Computed values

Q: What does r²SCAN give for Ti4IrBi2 [I4/mcm]?
A: The bulk resistivity times mean free path along the axis where the product is largest is 132 ×10⁻¹⁶ Ω m².

Q: What does r²SCAN give for tetragonal Pd9Si2Sb [P4/mmm]?
A: The bulk resistivity times mean free path along the axis where the product is largest is 29.7 ×10⁻¹⁶ Ω m².

Task: estimate the r2SCAN+rVV10 result for tetragonal La5ZnTe4 [I4/m].
Answer: bulk resistivity times mean free path along the axis where the product is largest 49.5 ×10⁻¹⁶ Ω m²

Task: estimate the r²SCAN result for AgZn8Ga2 [C2/m].
Answer: bulk resistivity times mean free path along the axis where the product is largest 17.1 ×10⁻¹⁶ Ω m²

Q: What does r2SCAN+rVV10 give for monoclinic Y3ScC2 [C2/m]?
A: The bulk resistivity times mean free path along the axis where the product is largest is 83.9 ×10⁻¹⁶ Ω m² and the spin polarization of the current is 3 %.

Q: What does r²SCAN give for orthorhombic Li4Sm3Ge4 [Immm]?
A: The bulk resistivity times mean free path along the axis where the product is largest is 55.8 ×10⁻¹⁶ Ω m².

Task: estimate the r²SCAN result for orthorhombic Y3Zn3Ga [Imm2].
Answer: bulk resistivity times mean free path along the axis where the product is largest 34.7 ×10⁻¹⁶ Ω m² and spin polarization of the current 0.0 %

Q: What does r²SCAN give for tetragonal CmIr3P [I4mm]?
A: The bulk resistivity times mean free path along the axis where the product is largest is 27.0 ×10⁻¹⁶ Ω m² and the spin polarization of the current is 7 %.

Task: estimate the r²SCAN result for orthorhombic Y6PdAg5 [Cmmm].
Answer: bulk resistivity times mean free path along the axis where the product is largest 14.7 ×10⁻¹⁶ Ω m²

Q: What does r²SCAN give for monoclinic V8Cr2Mn [C2/m]?
A: The bulk resistivity times mean free path along the axis where the product is largest is 13.2 ×10⁻¹⁶ Ω m².

Task: estimate the r²SCAN result for tetragonal ordered Hf0.5Ti0.5Al [P4/mmm].
Answer: bulk resistivity times mean free path along the axis where the product is largest 11.2 ×10⁻¹⁶ Ω m²

Task: estimate the r²SCAN result for orthorhombic ordered Sr0.5Ca0.5Zn2 [Imm2].
Answer: bulk resistivity times mean free path along the axis where the product is largest 18.6 ×10⁻¹⁶ Ω m²

Task: estimate the r²SCAN result for orthorhombic La3Co4Si4 [Immm].
Answer: bulk resistivity times mean free path along the axis where the product is largest 130 ×10⁻¹⁶ Ω m²

Task: estimate the r²SCAN result for hexagonal DyAgSi [P-62m].
Answer: bulk resistivity times mean free path along the axis where the product is largest 123 ×10⁻¹⁶ Ω m²

Task: estimate the r²SCAN result for rhombohedral YbZr4S8 [R-3m].
Answer: bulk resistivity times mean free path along the axis where the product is largest 44.3 ×10⁻¹⁶ Ω m²

Task: estimate the r²SCAN result for tetragonal NbV2Pt9 [P4/mmm].
Answer: bulk resistivity times mean free path along the axis where the product is largest 27.9 ×10⁻¹⁶ Ω m² and spin polarization of the current 25 %